Relaxed structures from a DFT study of P substituting for Al at the coincidence interface of IrAl(110) with O-terminated α-quartz SiO2(0001)

They can include metastable forms and reference structures, such as a clean host or a free molecule. Learned potentials proposed many of the starting structures, and made any amorphous part.

A periodic cell (Al62Ir63O72PSi30), relaxed in r2SCAN with the first 38 atoms held:
228
Lattice="0 8.4671 0 -14.9678 0 0 -0.5509 -0.9643 24.3807" pbc="T T T"
Al -13.237 5.798 0.03
Ir -11.654 3.869 0.143
Al -4.306 5.952 0.079
Ir -8.662 8.091 0.149
Ir -5.742 3.913 0.219
Ir -14.893 3.962 0.206
Ir -8.649 4.043 0.19
Ir -2.746 4.045 0.237
Ir -14.695 8.234 0.212
Ir -11.917 8.236 0.198
Ir -2.844 8.154 0.217
Ir -5.69 8.269 0.213
Si -12.215 1.579 21.498
Si -9.733 5.807 21.552
Si -14.733 5.739 21.717
Si -7.29 1.727 21.75
Si -2.18 1.705 21.793
Si -4.706 5.992 21.775
O -13.592 0.952 21.983
O -0.994 4.904 22.312
O -10.976 5.304 22.412
O -5.91 1.82 22.624
O -8.476 5.984 22.592
O -3.346 6.146 22.655
O -8.473 1.477 22.832
O -11.264 1.665 22.831
O -3.3 1.253 22.92
O -0.937 1.65 22.893
O -5.817 5.534 22.92
O -13.713 5.913 22.992
Al -14.182 0.908 23.604
Al -2.096 5.154 23.636
Al -4.886 0.878 23.799
Al -7.585 5.045 23.811
Al -10.874 5.057 24.145
Al -10.785 0.637 24.218
Al -1.925 0.715 24.338
Al -7.863 0.76 24.372
Al -13.233 3.766 2.089
Al -10.235 3.792 2.134
Al -10.265 8.017 2.072
Al -1.262 8.022 2.141
Ir -14.76 1.716 2.197
Ir -11.737 1.674 2.181
Ir -8.772 1.665 2.15
Ir -5.774 1.69 2.214
Ir -2.778 1.68 2.19
Al -7.26 3.803 2.172
Al -4.264 3.781 2.193
Al -1.293 3.815 2.225
Ir -14.737 5.908 2.185
Ir -11.756 5.903 2.153
Ir -8.776 5.918 2.179
Ir -5.777 5.915 2.198
Ir -2.763 5.938 2.236
Al -13.27 8.043 2.21
Al -7.258 8.01 2.163
Al -4.273 8.044 2.219
Al -13.243 1.693 4.248
Al -10.276 1.683 4.232
Al -7.27 1.683 4.246
Al -1.272 1.693 4.247
Al -13.256 5.918 4.238
Al -10.253 5.918 4.235
Al -7.286 5.921 4.244
Al -4.266 1.689 4.269
Ir -14.736 3.798 4.305
Ir -11.756 3.805 4.272
Ir -8.762 3.782 4.278
Ir -5.772 3.802 4.309
Ir -2.776 3.805 4.313
Al -4.27 5.926 4.258
Al -1.254 5.929 4.268
Ir -14.749 8.046 4.298
Ir -11.752 8.018 4.276
Ir -8.776 8.04 4.271
Ir -5.774 8.03 4.301
Ir -2.759 8.039 4.311
Ir -8.757 5.906 6.35
Ir -14.745 1.679 6.389
Ir -11.753 1.679 6.354
Ir -8.769 1.684 6.357
Ir -5.768 1.664 6.379
Ir -2.756 1.684 6.373
Al -13.257 3.803 6.423
Al -10.262 3.798 6.399
Al -7.251 3.798 6.415
Al -4.281 3.802 6.412
Al -1.248 3.803 6.424
Ir -14.741 5.928 6.379
Ir -11.756 5.914 6.357
Ir -5.778 5.928 6.374
Ir -2.757 5.921 6.364
Al -13.247 8.035 6.432
Al -10.273 8.033 6.392
Al -7.289 8.033 6.385
Al -4.252 8.036 6.398
Al -1.256 8.042 6.436
Ir -11.731 3.801 8.442
Ir -8.748 3.805 8.448
Ir -2.771 3.835 8.441
Al -4.255 5.877 8.437
Ir -8.75 8.04 8.423
Al -13.228 1.716 8.501
Al -10.285 1.677 8.513
Al -7.262 1.702 8.484
Al -4.221 1.753 8.475
Ir -14.767 3.824 8.491
Ir -5.752 3.804 8.496
Al -13.28 5.907 8.531
Al -10.228 5.931 8.453
Al -7.251 5.903 8.54
Al -1.264 5.955 8.55
Ir -14.723 8.045 8.513
Ir -11.751 8.033 8.48
Ir -5.743 8.028 8.49
Ir -2.798 8.047 8.468
Al -1.284 1.69 8.572
Ir -5.693 1.596 10.479
Ir -14.69 1.74 10.518
Ir -8.784 1.679 10.499
Ir -11.717 5.826 10.451
Ir -5.69 5.945 10.539
Ir -8.728 5.95 10.542
Ir -2.811 6.109 10.546
P -4.338 7.951 10.497
Ir -2.87 1.401 10.641
Ir -11.731 1.732 10.582
Al -10.213 3.835 10.645
Ir -14.771 5.864 10.598
Al -7.369 -0.382 10.665
Ir -13.221 -0.423 10.883
Ir -1.418 3.74 10.889
Ir -4.081 3.772 10.925
Al -7.201 3.606 11.145
Al -13.235 3.751 11.195
Al -10.429 7.891 11.175
Al -0.848 -0.371 11.413
Al -9.987 1.658 12.598
Al -7.225 5.873 12.556
Al -12.847 6.087 12.595
Al -4.609 1.601 12.693
Al -2.095 5.168 12.796
Al -1.073 2.27 12.91
O -10.35 -0.054 13.027
O -7.491 4.136 13.002
O -13.116 4.3 13.008
O -1.084 0.333 13.136
O -4.899 0.014 13.321
O -2.234 3.679 13.828
O -9.48 2.589 13.932
O -2.009 6.499 13.911
O -6.891 6.822 13.913
O -14.732 2.494 14.025
O -12.139 6.715 14.028
O -4.58 2.569 14.107
Si -8.402 3.697 14.337
Si -13.733 3.66 14.421
Si -11.123 7.883 14.405
Si -5.896 -0.509 14.459
Si -1.377 7.855 14.484
Si -3.532 3.503 14.84
O -9.166 5.021 14.862
O -11.898 0.692 15.008
O -6.815 0.709 15.008
O -14.502 4.916 15.084
O -4.234 4.913 15.182
O -2.278 0.401 15.374
O -12.574 3.155 15.438
O -15.072 7.438 15.426
O -9.976 7.426 15.448
O -7.39 3.214 15.495
O -5.04 7.383 15.712
Si -9.456 6.037 16.091
Si -12.071 1.796 16.172
Si -6.952 1.808 16.167
O -2.874 2.878 16.171
Si -14.575 6.085 16.192
Si -4.518 6.009 16.34
Si -2.251 1.455 16.603
O -10.651 2.032 16.904
O -13.131 6.316 16.867
O -8.1 6.276 16.935
O -5.564 2.013 16.975
O -0.758 1.707 17.125
O -10.613 5.463 17.067
O -3.137 6.301 17.108
O -8.096 1.327 17.194
O -13.142 1.282 17.275
O -5.606 5.469 17.408
O -0.64 5.606 17.352
O -3.219 0.926 17.776
Si -9.524 1.457 17.911
Si -11.996 5.73 17.864
Si -7.075 5.685 18.033
Si -14.497 1.449 18.133
Si -2.031 5.787 18.147
Si -4.678 1.474 18.209
O -9.908 -0.007 18.471
O -12.455 4.323 18.512
O -7.571 4.24 18.551
O -5.42 0.218 18.866
O -2.523 4.418 18.866
O -14.822 0.11 18.985
O -11.808 6.795 19.06
O -9.393 2.459 19.173
O -14.376 2.688 19.163
O -4.488 2.665 19.287
O -7.021 6.683 19.318
O -1.876 6.9 19.297
Si -10.82 -0.563 19.686
Si -8.473 3.641 19.745
Si -13.315 3.759 19.759
Si -6.241 -0.553 19.998
Si -0.916 -0.508 20.03
Si -3.523 3.767 19.951
O -11.622 0.674 20.307
O -9.408 4.785 20.35
O -14.107 4.981 20.445
O -4.482 4.874 20.642
O -7.242 0.468 20.734
O -1.894 0.628 20.654
O -12.381 3.062 20.869
O -7.5 3.092 20.923
O -9.944 7.255 20.866
O -2.627 3.073 21.113
O -5.178 7.371 21.108
O -15.139 7.223 21.244

A periodic cell (Al62Ir63O72PSi30), relaxed in r2SCAN with the first 38 atoms held:
228
Lattice="0 8.4671 0 -14.9678 0 0 -0.5509 -0.9643 24.3807" pbc="T T T"
Al -13.237 5.798 0.03
Ir -11.654 3.869 0.143
Al -4.306 5.952 0.079
Ir -8.662 8.091 0.149
Ir -5.742 3.913 0.219
Ir -14.893 3.962 0.206
Ir -8.649 4.043 0.19
Ir -2.746 4.045 0.237
Ir -14.695 8.234 0.212
Ir -11.917 8.236 0.198
Ir -2.844 8.154 0.217
Ir -5.69 8.269 0.213
Si -12.215 1.579 21.498
Si -9.733 5.807 21.552
Si -14.733 5.739 21.717
Si -7.29 1.727 21.75
Si -2.18 1.705 21.793
Si -4.706 5.992 21.775
O -13.592 0.952 21.983
O -0.994 4.904 22.312
O -10.976 5.304 22.412
O -5.91 1.82 22.624
O -8.476 5.984 22.592
O -3.346 6.146 22.655
O -8.473 1.477 22.832
O -11.264 1.665 22.831
O -3.3 1.253 22.92
O -0.937 1.65 22.893
O -5.817 5.534 22.92
O -13.713 5.913 22.992
Al -14.182 0.908 23.604
Al -2.096 5.154 23.636
Al -4.886 0.878 23.799
Al -7.585 5.045 23.811
Al -10.874 5.057 24.145
Al -10.785 0.637 24.218
Al -1.925 0.715 24.338
Al -7.863 0.76 24.372
Ir -8.772 1.675 2.15
Al -13.234 3.778 2.092
Al -10.236 3.805 2.135
Al -10.263 8.027 2.074
Al -1.264 8.032 2.146
Ir -14.762 1.726 2.198
Ir -11.738 1.684 2.181
Ir -5.772 1.699 2.21
Ir -2.778 1.689 2.188
Al -7.259 3.814 2.172
Al -4.263 3.793 2.194
Al -1.293 3.828 2.227
Ir -14.739 5.917 2.189
Ir -11.758 5.914 2.156
Ir -8.775 5.928 2.179
Ir -5.776 5.925 2.196
Ir -2.762 5.949 2.236
Al -7.256 8.021 2.167
Al -13.273 8.055 2.213
Al -4.273 8.054 2.222
Al -13.246 1.711 4.248
Al -10.275 1.701 4.232
Al -7.264 1.698 4.245
Al -13.261 5.936 4.243
Al -10.251 5.936 4.235
Al -7.28 5.939 4.249
Al -4.266 1.704 4.268
Al -1.279 1.71 4.252
Ir -14.738 3.816 4.311
Ir -11.758 3.823 4.275
Ir -8.762 3.8 4.276
Ir -5.769 3.819 4.3
Ir -2.775 3.823 4.31
Al -4.267 5.943 4.264
Al -1.261 5.947 4.28
Ir -11.753 8.038 4.276
Ir -5.77 8.044 4.301
Ir -14.755 8.066 4.304
Ir -8.773 8.056 4.274
Ir -2.762 8.054 4.317
Ir -8.765 1.707 6.349
Ir -8.756 5.932 6.348
Ir -14.749 1.708 6.393
Ir -11.759 1.707 6.359
Ir -5.759 1.69 6.365
Ir -2.766 1.711 6.371
Al -13.261 3.836 6.43
Al -10.261 3.826 6.398
Al -7.241 3.823 6.408
Al -4.277 3.826 6.416
Al -1.256 3.833 6.434
Ir -11.756 5.944 6.355
Ir -5.766 5.944 6.369
Ir -2.762 5.938 6.381
Ir -14.747 5.956 6.387
Al -13.252 8.061 6.421
Al -10.271 8.059 6.389
Al -7.267 8.054 6.406
Al -4.246 8.056 6.432
Al -1.283 8.064 6.459
Ir -8.742 3.839 8.435
Ir -11.725 3.859 8.443
Ir -2.78 3.853 8.442
Ir -8.774 8.067 8.428
Al -10.272 1.717 8.487
Al -7.255 1.73 8.459
Al -4.238 1.71 8.516
Al -1.292 1.722 8.541
Al -13.244 1.768 8.503
Ir -5.73 3.828 8.468
Ir -14.774 3.88 8.505
Al -13.281 5.941 8.537
Al -7.239 5.93 8.519
Al -10.234 5.964 8.472
Al -4.259 5.966 8.508
Ir -14.723 8.07 8.502
Ir -11.763 8.061 8.479
Ir -5.781 8.055 8.467
Ir -2.772 8.078 8.496
Al -1.272 5.982 8.594
Ir -8.78 1.712 10.479
Ir -5.75 1.684 10.478
Ir -14.75 1.806 10.52
Ir -11.696 1.834 10.54
Ir -11.779 5.85 10.512
Ir -8.716 5.976 10.527
Al -7.299 -0.357 10.621
Ir -2.83 1.519 10.64
Al -10.182 3.902 10.639
Ir -5.754 5.898 10.555
Ir -2.805 6.147 10.594
Ir -14.675 5.89 10.696
Ir -13.224 -0.236 10.842
Ir -4.088 3.84 10.921
Ir -1.43 3.805 10.9
Al -10.335 7.949 11.033
Al -7.202 3.648 11.15
Al -1.064 -0.346 11.306
Al -4.486 7.945 11.32
Al -13.226 3.737 11.405
P -12.989 6.597 12.261
Al -7.275 5.889 12.547
Al -10.023 1.685 12.558
Al -4.571 1.827 12.613
Al -2.12 5.176 12.837
Al -1.07 2.213 12.914
O -10.424 -0.039 12.959
O -7.485 4.143 13.012
O -4.839 0.02 13.09
O -1.1 0.268 13.085
O -12.961 3.847 13.121
O -12.361 6.788 13.737
O -2.255 3.669 13.819
O -9.437 2.521 13.924
O -6.832 6.853 13.87
O -2.071 6.487 13.974
O -14.866 2.387 14.172
O -4.514 2.448 14.203
Si -5.799 -0.498 14.35
Si -8.383 3.652 14.324
Si -11.235 7.884 14.284
Si -13.761 3.507 14.468
Si -1.357 7.835 14.465
O -6.656 0.742 14.917
Si -3.493 3.463 14.88
O -9.171 4.957 14.852
O -12.003 0.629 14.991
O -14.499 4.852 15.024
O -4.25 4.851 15.195
O -10.175 7.269 15.318
O -2.217 0.411 15.364
O -15.037 7.394 15.37
O -7.359 3.19 15.482
O -4.853 7.402 15.524
O -12.705 3.054 15.63
Si -6.887 1.785 16.125
Si -14.567 6.021 16.121
Si -9.523 5.978 16.051
Si -12.097 1.692 16.223
O -2.785 2.888 16.206
Si -4.488 6.028 16.275
Si -2.18 1.444 16.607
O -10.62 1.919 16.836
O -13.114 6.259 16.795
O -8.181 6.324 16.885
O -5.531 2.005 16.974
O -8.058 1.236 17.094
O -0.689 1.649 17.149
O -10.623 5.393 17.07
O -3.139 6.279 17.102
O -5.667 5.62 17.297
O -0.631 5.594 17.31
O -13.071 1.124 17.387
O -3.18 0.916 17.762
Si -12.008 5.714 17.845
Si -9.468 1.419 17.855
Si -7.119 5.763 17.973
Si -2.01 5.777 18.125
Si -14.45 1.393 18.18
Si -4.631 1.474 18.205
O -9.854 -0.014 18.485
O -12.453 4.329 18.537
O -7.548 4.308 18.528
O -5.382 0.231 18.875
O -2.491 4.417 18.867
O -14.803 0.083 19.05
O -11.809 6.827 18.998
O -9.323 2.483 19.061
O -14.345 2.665 19.171
O -4.453 2.676 19.269
O -7.055 6.75 19.261
O -1.866 6.893 19.275
Si -10.818 -0.556 19.667
Si -8.445 3.662 19.709
Si -13.313 3.757 19.773
Si -3.498 3.776 19.949
Si -6.238 -0.536 19.983
Si -0.936 -0.522 20.049
O -11.61 0.685 20.299
O -9.398 4.772 20.354
O -14.115 4.984 20.441
O -4.466 4.877 20.639
O -7.239 0.472 20.73
O -1.92 0.616 20.657
O -12.379 3.07 20.889
O -7.492 3.079 20.891
O -9.964 7.243 20.853
O -2.612 3.076 21.114
O -5.195 7.356 21.093
O -15.173 7.219 21.276

A periodic cell (Al62Ir63O72PSi30), relaxed in r2SCAN with the first 38 atoms held:
228
Lattice="0 8.4671 0 -14.9678 0 0 -0.5509 -0.9643 24.3807" pbc="T T T"
Al -13.237 5.798 0.03
Ir -11.654 3.869 0.143
Al -4.306 5.952 0.079
Ir -8.662 8.091 0.149
Ir -5.742 3.913 0.219
Ir -14.893 3.962 0.206
Ir -8.649 4.043 0.19
Ir -2.746 4.045 0.237
Ir -14.695 8.234 0.212
Ir -11.917 8.236 0.198
Ir -2.844 8.154 0.217
Ir -5.69 8.269 0.213
Si -12.215 1.579 21.498
Si -9.733 5.807 21.552
Si -14.733 5.739 21.717
Si -7.29 1.727 21.75
Si -2.18 1.705 21.793
Si -4.706 5.992 21.775
O -13.592 0.952 21.983
O -0.994 4.904 22.312
O -10.976 5.304 22.412
O -5.91 1.82 22.624
O -8.476 5.984 22.592
O -3.346 6.146 22.655
O -8.473 1.477 22.832
O -11.264 1.665 22.831
O -3.3 1.253 22.92
O -0.937 1.65 22.893
O -5.817 5.534 22.92
O -13.713 5.913 22.992
Al -14.182 0.908 23.604
Al -2.096 5.154 23.636
Al -4.886 0.878 23.799
Al -7.585 5.045 23.811
Al -10.874 5.057 24.145
Al -10.785 0.637 24.218
Al -1.925 0.715 24.338
Al -7.863 0.76 24.372
Ir -8.787 1.673 2.149
Al -13.242 3.775 2.09
Al -10.245 3.801 2.135
Al -10.272 8.025 2.076
Al -1.271 8.031 2.145
Ir -14.771 1.724 2.197
Ir -11.751 1.68 2.185
Ir -5.789 1.697 2.207
Ir -2.79 1.687 2.183
Al -7.271 3.812 2.172
Al -4.275 3.791 2.19
Al -1.303 3.825 2.223
Ir -14.749 5.915 2.185
Ir -11.768 5.911 2.158
Ir -8.79 5.926 2.179
Ir -5.792 5.923 2.191
Ir -2.774 5.948 2.231
Al -7.269 8.019 2.167
Al -13.28 8.052 2.214
Al -4.285 8.052 2.22
Al -13.263 1.706 4.248
Al -10.293 1.696 4.234
Al -7.288 1.694 4.244
Al -1.296 1.705 4.245
Al -13.275 5.933 4.239
Al -10.269 5.932 4.239
Al -7.306 5.936 4.246
Al -4.293 1.701 4.257
Ir -14.754 3.813 4.301
Ir -11.775 3.821 4.279
Ir -8.785 3.795 4.277
Ir -5.795 3.815 4.295
Ir -2.798 3.82 4.298
Al -4.293 5.94 4.253
Al -1.281 5.944 4.269
Ir -11.771 8.03 4.29
Ir -5.796 8.041 4.296
Ir -14.769 8.059 4.303
Ir -8.797 8.053 4.277
Ir -2.783 8.052 4.311
Ir -14.772 1.704 6.377
Ir -11.78 1.706 6.364
Ir -8.796 1.699 6.352
Ir -5.793 1.685 6.361
Ir -2.806 1.711 6.353
Al -13.283 3.822 6.425
Al -10.286 3.819 6.406
Al -7.279 3.818 6.402
Al -4.315 3.821 6.401
Al -1.29 3.824 6.407
Ir -14.766 5.947 6.379
Ir -11.785 5.932 6.381
Ir -8.789 5.93 6.353
Ir -5.802 5.941 6.36
Ir -2.796 5.931 6.362
Al -13.274 8.062 6.443
Al -10.307 8.054 6.41
Al -7.301 8.05 6.407
Al -4.284 8.053 6.415
Al -1.299 8.062 6.448
Ir -8.782 3.828 8.443
Ir -2.808 3.859 8.439
Ir -8.804 8.063 8.436
Al -13.258 1.737 8.508
Al -10.303 1.708 8.508
Al -7.288 1.722 8.466
Al -4.278 1.699 8.515
Al -1.365 1.7 8.48
Ir -14.81 3.829 8.483
Ir -11.768 3.819 8.48
Ir -5.775 3.821 8.453
Al -7.281 5.926 8.52
Al -13.32 5.954 8.512
Al -10.267 5.96 8.473
Al -4.319 5.962 8.483
Al -1.296 5.99 8.509
Ir -14.751 8.113 8.512
Ir -11.788 8.11 8.527
Ir -5.818 8.051 8.462
Ir -2.814 8.064 8.46
Ir -8.823 1.708 10.494
Ir -5.778 1.676 10.488
Ir -14.764 1.838 10.494
Ir -14.822 5.911 10.528
Ir -11.787 5.906 10.456
Ir -8.755 5.962 10.534
Ir -2.843 6.174 10.53
Al -7.334 -0.364 10.623
Ir -2.839 1.501 10.593
Ir -5.802 5.882 10.55
Ir -11.834 1.865 10.703
Al -10.241 3.898 10.661
Ir -1.524 3.827 10.772
Ir -4.109 3.828 10.875
Al -13.339 3.94 11.091
Al -10.359 7.92 11.123
Ir -13.323 8.022 11.09
Al -7.241 3.631 11.178
Al -4.533 7.926 11.326
Al -1.077 -0.356 11.408
P -13.49 1.399 12.279
Al -9.894 1.652 12.617
Al -4.546 1.805 12.621
Al -7.292 5.889 12.553
Al -12.79 6.157 12.679
Al -2.479 5.284 12.804
O -10.307 -0.056 13.007
O -7.48 4.143 13.031
O -13.168 4.389 13.009
O -0.896 -0.091 13.119
O -4.836 0.002 13.096
O -13.883 2.026 13.7
O -2.344 3.89 13.784
O -6.836 6.862 13.861
O -9.416 2.55 13.981
O -2.479 6.544 13.986
O -11.952 6.625 14.099
O -4.489 2.437 14.191
Si -5.789 -0.514 14.369
Si -13.474 3.509 14.364
Si -8.345 3.671 14.375
Si -1.424 7.658 14.448
Si -10.984 7.847 14.42
Si -3.47 3.483 14.847
O -6.636 0.742 14.924
O -9.102 4.995 14.897
O -11.787 0.612 15.074
O -14.543 4.353 15.213
O -4.366 4.757 15.315
O -15.148 6.936 15.263
O -2.089 0.308 15.418
O -12.279 3.133 15.382
O -9.791 7.442 15.425
O -7.323 3.184 15.522
O -4.892 7.363 15.568
Si -6.821 1.778 16.144
O -2.701 2.851 16.118
Si -9.375 6.037 16.106
Si -11.889 1.77 16.194
Si -14.617 5.698 16.152
Si -4.454 6.004 16.318
Si -2.112 1.425 16.567
O -13.159 6.054 16.76
O -10.467 2.005 16.896
O -5.445 1.984 16.959
O -10.573 5.505 17.048
O -8.033 6.265 16.96
O -3.041 6.272 17.037
O -0.614 1.679 17.091
O -7.945 1.224 17.17
O -13.003 1.348 17.293
O -0.621 5.362 17.396
O -5.523 5.649 17.482
O -3.096 0.947 17.768
Si -11.978 5.717 17.817
Si -9.358 1.416 17.914
Si -14.384 1.474 18.136
Si -7.006 5.734 18.078
Si -1.996 5.752 18.136
Si -4.567 1.449 18.202
O -9.816 -0.012 18.499
O -12.319 4.344 18.593
O -7.453 4.275 18.601
O -5.317 0.189 18.858
O -2.555 4.453 18.916
O -11.852 6.907 18.907
O -14.717 0.16 19.027
O -9.235 2.449 19.146
O -14.303 2.734 19.14
O -1.773 6.938 19.2
O -4.456 2.636 19.297
O -7.025 6.732 19.359
Si -10.831 -0.544 19.644
Si -8.396 3.669 19.762
Si -13.259 3.789 19.782
Si -6.188 -0.522 19.995
Si -0.863 -0.479 20.009
Si -3.538 3.764 19.976
O -11.612 0.703 20.283
O -9.382 4.783 20.347
O -14.08 5.003 20.446
O -1.866 0.642 20.639
O -7.202 0.511 20.694
O -4.52 4.857 20.657
O -10.011 7.227 20.838
O -12.371 3.078 20.916
O -7.472 3.126 20.976
O -2.635 3.082 21.14
O -5.155 7.387 21.124
O -15.148 7.221 21.243

A slab (Al62Ir63O72PSi30), relaxed in r2SCAN with the first 38 atoms held:
228
Lattice="0 8.4671 0 -14.9678 0 0 0 0 37.18" pbc="T T F"
Si -12.215 1.579 15.008
Si -9.733 5.807 15.061
Si -14.733 5.739 15.227
Si -7.29 1.727 15.259
Si -2.18 1.705 15.303
Si -4.706 5.992 15.285
O -13.592 0.952 15.493
O -0.994 4.904 15.822
O -10.976 5.304 15.922
O -5.91 1.82 16.134
O -8.476 5.984 16.102
O -3.346 6.146 16.165
O -8.473 1.477 16.342
O -11.264 1.665 16.34
O -3.3 1.253 16.43
O -0.937 1.65 16.403
O -5.817 5.534 16.43
O -13.713 5.913 16.502
Al -14.182 0.908 17.114
Al -2.096 5.154 17.146
Al -4.886 0.878 17.309
Al -7.585 5.045 17.321
Al -10.785 0.637 17.728
Al -10.874 5.057 17.655
Al -1.925 0.715 17.847
Al -7.863 0.76 17.882
Al -13.788 4.834 17.921
Ir -12.205 2.905 18.034
Al -4.857 4.988 17.969
Ir -9.213 7.127 18.039
Ir -6.293 2.949 18.109
Ir -0.476 2.998 18.096
Ir -9.199 3.079 18.081
Ir -3.297 3.081 18.127
Ir -3.395 7.19 18.108
Ir -12.468 7.272 18.088
Ir -6.241 7.305 18.103
Ir -0.278 7.27 18.103
O -8.788 2.971 6.514
O -11.356 7.249 6.542
O -6.071 7.25 6.509
O -13.942 2.917 6.645
O -3.562 3.075 6.628
O -1.344 7.323 6.621
O -4.604 2.251 7.548
O -7.076 6.502 7.53
O -2.259 6.453 7.625
O -9.662 2.237 7.655
O -12.176 6.41 7.65
O -14.811 2.133 7.756
Si -8.691 3.484 8.044
Si -11.267 7.683 8.097
Si -6.129 7.717 8.055
Si -13.862 3.382 8.193
Si -3.713 3.449 8.194
Si -1.347 7.671 8.2
O -6.768 0.637 8.503
O -9.309 4.869 8.517
O -11.975 0.528 8.653
O -14.522 4.74 8.699
O -4.417 4.79 8.688
O -2.051 0.508 8.785
O -7.418 3.15 8.98
O -9.956 7.38 8.992
O -12.585 3.053 9.12
O -4.962 7.348 9.107
O -0.11 7.289 9.16
O -2.582 3.051 9.275
Si -6.923 1.76 9.643
Si -9.428 6 9.657
Si -12.033 1.679 9.778
Si -14.524 5.913 9.805
Si -4.469 5.965 9.785
Si -2.073 1.653 9.914
O -10.565 1.951 10.394
O -5.518 2.028 10.406
O -13.039 6.184 10.37
O -3.013 6.207 10.444
O -7.995 6.259 10.369
O -0.611 1.884 10.552
O -8.015 1.249 10.715
O -10.499 5.493 10.757
O -13.055 1.203 10.945
O -0.547 5.468 11.017
O -5.509 5.553 10.955
O -3.107 1.202 11.084
Si -9.446 1.413 11.432
Si -11.938 5.698 11.455
Si -7.004 5.726 11.534
Si -4.592 1.52 11.634
Si -2.016 5.739 11.631
Si -14.477 1.466 11.663
O -9.862 8.438 12.018
O -12.394 4.291 12.09
O -7.5 4.296 12.092
O -5.234 0.205 12.31
O -2.582 4.403 12.343
O -14.945 0.128 12.436
O -9.313 2.476 12.64
O -11.838 6.821 12.608
O -14.357 2.672 12.729
O -1.959 6.903 12.746
O -4.507 2.664 12.775
O -6.986 6.781 12.766
Si -10.817 7.913 13.217
Si -8.435 3.672 13.255
Si -13.3 3.752 13.313
Si -6.141 7.971 13.447
Si -3.547 3.758 13.459
Si -0.988 7.941 13.508
O -11.606 0.706 13.804
O -9.403 4.804 13.839
O -14.096 4.983 13.963
O -7.147 0.54 14.161
O -1.944 0.604 14.171
O -4.499 4.86 14.162
O -12.371 3.078 14.431
O -9.95 7.266 14.401
O -7.51 3.116 14.464
O -2.626 3.065 14.602
O -5.148 7.372 14.591
O -0.203 7.2 14.694
Al -13.787 2.79 19.974
Al -10.787 2.817 20.023
Al -10.815 7.04 19.961
Al -1.824 7.042 20.03
Ir -12.288 0.698 20.078
Ir -9.326 0.691 20.05
Ir -6.335 0.714 20.112
Ir -3.339 0.705 20.08
Ir -0.349 0.739 20.09
Al -7.813 2.829 20.064
Al -4.823 2.805 20.081
Al -1.851 2.838 20.112
Ir -12.31 4.928 20.052
Ir -9.328 4.944 20.083
Ir -6.336 4.942 20.097
Ir -0.328 4.933 20.078
Ir -3.325 4.962 20.133
Al -7.813 7.035 20.059
Al -13.822 7.064 20.1
Al -4.831 7.067 20.112
Al -13.792 0.711 22.128
Al -10.828 0.702 22.132
Al -7.832 0.701 22.144
Al -1.842 0.706 22.13
Al -13.818 4.934 22.124
Al -10.803 4.939 22.13
Al -4.829 0.704 22.159
Ir -12.309 2.825 22.17
Ir -9.318 2.803 22.186
Ir -6.333 2.821 22.21
Ir -3.34 2.823 22.2
Ir -0.327 2.812 22.194
Al -7.836 4.943 22.156
Al -4.836 4.943 22.158
Al -1.823 4.943 22.162
Ir -12.302 7.037 22.177
Ir -6.335 7.048 22.208
Ir -3.326 7.048 22.211
Ir -9.331 7.06 22.187
Ir -0.344 7.062 22.186
Ir -12.31 0.696 24.272
Ir -9.328 0.698 24.29
Ir -6.338 0.688 24.277
Ir -3.329 0.683 24.255
Ir -0.325 0.687 24.259
Al -13.807 2.816 24.29
Al -10.819 2.813 24.279
Al -7.816 2.823 24.308
Al -4.828 2.816 24.3
Al -1.835 2.808 24.284
Ir -12.311 4.926 24.259
Ir -9.319 4.93 24.281
Ir -6.326 4.941 24.303
Ir -3.332 4.921 24.288
Ir -0.342 4.932 24.272
Al -13.804 7.045 24.27
Al -7.838 7.049 24.299
Al -4.819 7.042 24.31
Al -1.829 7.043 24.321
Al -10.831 7.054 24.305
Ir -0.344 2.812 26.345
Al -13.812 0.706 26.4
Al -10.824 0.697 26.441
Al -7.819 0.708 26.411
Al -4.859 0.685 26.371
Al -1.783 0.673 26.366
Ir -3.326 2.731 26.353
Ir -12.289 2.813 26.363
Ir -9.319 2.821 26.385
Ir -6.323 2.821 26.376
Al -13.814 4.905 26.374
Al -10.814 4.939 26.375
Al -7.821 4.934 26.445
Al -1.899 4.915 26.436
Ir -12.341 7.04 26.386
Ir -6.343 7.046 26.392
Ir -0.297 7.025 26.385
Ir -9.33 7.057 26.393
Ir -3.328 7.06 26.375
Al -4.778 4.913 26.454
Ir -3.317 0.637 28.374
Ir -12.385 4.893 28.432
Ir -0.285 4.91 28.441
Ir -9.323 0.723 28.504
Ir -6.264 0.743 28.47
Ir -12.307 0.809 28.503
Ir -0.375 0.809 28.478
Ir -9.335 4.974 28.492
Ir -6.327 4.982 28.509
Al -13.845 2.805 28.572
Al -7.78 2.785 28.551
Al -10.816 2.921 28.57
Ir -3.339 5.229 28.562
Al -10.921 7.011 28.561
Al -1.644 7.097 28.632
Al -7.81 7.161 28.581
Ir -1.993 2.954 28.733
Al -4.92 7.113 28.65
Ir -4.657 2.945 28.762
Ir -13.831 7.192 28.855
P -13.8 5.443 30.2
Al -10.807 0.739 30.386
Al -4.745 1.181 30.422
Al -1.912 1.209 30.427
Al -7.861 4.972 30.376
Al -3.304 3.635 30.673
